Calculated properties

At the rev-vdW-DF2 level, silicon disulfide (SiS2) (P42/nmc) shows a theoretical band gap of 1.53 eV.